DFT results

ScTe₂ [Immm] by PBEsol+SOC => a-axis resistivity at 300 K 84 μΩ cm, ρb(300 K) 14 μΩ cm, ρ (I ∥ c) at 300 K 260 μΩ cm
La2CuSb4 [P-4m2] by PBEsol+SOC => a-axis resistivity at 300 K 18 μΩ cm, ρ (I ∥ c) at 300 K 160 μΩ cm
Mg3Pt2Au [P4/mmm] by PBEsol+SOC => a-axis resistivity at 300 K 6.5 μΩ cm, ρ (I ∥ c) at 300 K 4.6 μΩ cm
NaPt3B [P6/mmm] by r2SCAN => a-axis resistivity at 300 K 9.1 μΩ cm, ρ (I ∥ c) at 300 K 6.5 μΩ cm